DFT results

H-terminated Si(001)-(2×1), neutral Bi atom on Si's site, cell area 2.36 nm²
functional: RPBE//r2SCAN+rVV10
remark: r2SCAN+rVV10 missed its lab check
segregation energy from the ninth atomic layer to the top atomic layer, with that site's H gone to the gas as ½ H2 (negative if favourable): -1.90 eV